DFT results

- V$_{2}$As$_{24}$O$_{41}$ in P222, #16: r2SCAN total magnetic moment per atom 0.0 Bohr magnetons per atom